Simulation summary

CuInRb2Cl6 (space group Fm-3m) was studied in PBEsol, where its volume equals 24.9 Å³ per atom.